crystal; space group; system; theory; remark; result; measured
orthorhombic CuZn; Pmmn; -; DFT-HSE06; doubtful: it relaxed to a cell whose proportions differ from the given one's by over 8%; bulk modulus K 106 GPa; CuZn (phase not stated): bulk modulus = 116.2 GPa (293 K, cubic, from single-crystal elastic constants)
VPd5Te; P4/mmm; +1.5% uniaxial strain along [001], other dimensions held; DFT-HSE06; -; theoretical band gap 0.00 eV; -
hexagonal Mo₂NbS₈Ti; P6̄m2; lattice parameters set to ZrNbMo₂S₈ values; HSE06+D3(BJ); -; theoretical band gap 0.00 eV; -
scheelite-type O₄SiZr; -; at 4 GPa; DD-r2SCANH; -; "strong-absorption onset (α = 10 μm⁻¹) 7.121 eV; reflectivity R(λ = 589 nm) 9.832 %; refractive index n (λ = 589 nm) 1.914; optical constant k at λ = 589 nm 0.000; refractive index n (λ = 193 nm) 2.210; optical constant k at λ = 193 nm 0.000"; O4SiZr (zircon, I41/amd) at ambient pressure: refractive index = 1.92 (at 589 nm, 293 K)
orthorhombic Pb₄S₇Sn₃; Imm2; -; DFT-r2SCAN; -; "cell length a 4.174 angstrom; lattice parameter b 5.910 angstrom; unit-cell parameter c 29.26 angstrom; ρ 6.485 g/cm³; average nearest-neighbor distance ⟨dNN⟩ 2.925 angstrom"; -
monoclinic In₂S₂Se₃; Cm; -; MACE-MPA-0+D3(BJ) (machine-learned potential); -; atomic volume 25.6 Å^3/atom; -
LuGaH4F2; I4/mmm; -; SevenNet-l3i5 (machine-learned potential); -; formation energy from the elements -1.19 eV/atom; -
orthorhombic AlCu₆Ti₅; Immm; -; DFT-r2SCAN; -; formation energy from the elements -0.16 eV/atom; -
monoclinic BiNa₂Te₄Y; P2/m; -; DFT-PBEsol; -; "Hill shear modulus 17.90 GPa; Hill-averaged Young's modulus 45.00 GPa; Poisson's ratio (Voigt–Reuss–Hill average) 0.257; isotropic aggregate VP 3.115 km/s; vt (polycrystal) 1.781 km/s"; -
tetragonal Ir₃V₂Zn; P4/mmm; -; DFT-r2SCAN; -; "ρ 14.99 g/cm³; average nearest-neighbor distance ⟨dNN⟩ 2.609 angstrom; cell length a 2.802 angstrom; unit-cell parameter c 10.50 angstrom; Ir-site bond length averaged over the 12 nearest neighbours 2.696 angstrom"; -
monoclinic BiO₂SbSr₂Te₃; Cm; -; r2SCAN+rVV10; -; theoretical minimum direct band gap 1.123 eV; -
monoclinic AgAuK₂Te₂; C2/m; -; DFT (LDA); -; atomic volume 31.1 Å^3/atom; -
tetragonal CaO₆Ru₂Sr; P4/mmm; lattice parameters set to SrCaSn₂O₆ values; mTASK; -; theoretical band gap 0.00 eV; -
NaPb4Ta3O12; Im-3m; on the lattice of NaBa4Ta3O12; DFT-r2SCAN; -; reciprocal of the direction-averaged inverse hole effective mass 0.646 m₀; -
tetragonal CMn₂NiZn; P4/mmm; -; SCAN; doubtful; formation energy from the elements -0.08 eV/atom; -
rhombohedral Hg₃Mg₂S₇Zn₂; R3m; -; SevenNet-0 (machine-learned potential); -; bulk modulus K 53 GPa; -
monoclinic Co₇Ti₃; C2/m; at 2.5 GPa; DFT-r2SCAN; -; DOS near EF (about ±0.2 eV) 0.873 states/eV per atom; -
tetragonal FeNiPt₆; P4/mmm; -; PBEsol+SOC; -; "DOS near EF (about ±0.2 eV) 1.165 states/eV per atom; largest atomic spin magnetic moment 3.099 Bohr magnetons; magnitude of the largest atomic orbital magnetic moment 0.092 Bohr magnetons"; -
cubic BTa; Fm3̄m; lattice parameters set to TaC values; DFT-HSE06; -; "Poisson's ratio (Voigt–Reuss–Hill average) 0.252; isotropic aggregate VP 6.797 km/s; vt (polycrystal) 3.917 km/s; Debye temperature ΘD from the average sound velocity 582.1 K"; -
scheelite AsErO₄; -; lattice parameters set to GdAsO₄ values; DFT-PBEsol; -; net magnetization 0.50 μB per atom; -
orthorhombic BaO₆SrZr₂; Imm2; +2% [100] uniaxial strain; DFT-r2SCAN; -; theoretical band gap 3.94 eV; -
orthorhombic O₄PRb₂Tl; Imm2; -; DFT-HSE06; -; "ρ 5.022 g/cm³; average nearest-neighbor distance ⟨dNN⟩ 1.977 angstrom; cell length a 5.859 angstrom; lattice parameter b 8.454 angstrom; unit-cell parameter c 6.279 angstrom; Rb-site bond length averaged over the 7 nearest neighbours 3.012 angstrom"; -
monoclinic O₈SSeTe₂; Cm; -0.8% [100] uniaxial strain; DFT-HSE06; -; theoretical band gap 4.21 eV; -
tetragonal GeSi₃; P4̄m2; lattice parameters set to SnSi₃ values; DFT-PBEsol; -; bulk modulus K 49 GPa; -
rhombohedral CoGe₂PdSi₂; R3̄m; -; DFT-r2SCAN; -; "ρ 6.695 g/cm³; average nearest-neighbor distance ⟨dNN⟩ 2.397 angstrom; cell length a 3.977 angstrom; unit-cell parameter c 19.93 angstrom; Co-site bond length averaged over the 8 nearest neighbours 2.403 angstrom"; -
C10H8Cl2F2N2Pt; P-1; at 0.5 GPa; rVV10; doubtful; reciprocal of the direction-averaged inverse hole effective mass 8.496 m₀; -
Cu3Al2Sn; Amm2; -; DFT-r2SCAN; -; "ρ 6.772 g/cm³; average nearest-neighbor distance ⟨dNN⟩ 2.612 angstrom; cell length a 3.933 angstrom; lattice parameter b 3.912 angstrom; unit-cell parameter c 11.58 angstrom; Al-site bond length averaged over the 13 nearest neighbours 2.808 angstrom"; -
rhombohedral CoGe₂NiSi₂; R3m; -; MACE-MPA-0 (machine-learned potential); -; atomic volume 14.4 Å^3/atom; -
TiAl3-type Pt₃V; -; spin polarisation off; DFT-PBEsol; -; "DOS near EF (about ±0.4 eV) 1.006 states/eV per atom; total energy referenced to the ferromagnetically initialised calculation 4.75 meV per V atom"; -
monoclinic As₄BePb₂Zn; C2; -; DFT-r2SCAN; -; theoretical band gap 0.00 eV; -
Ti4NbCu3; P4/mmm; -; DFT-PBEsol; -; formation energy from the elements -0.02 eV/atom; -
Zr2TiTe6; C2/m; -; r2SCAN+D3(BJ); -; theoretical band gap 0.00 eV; -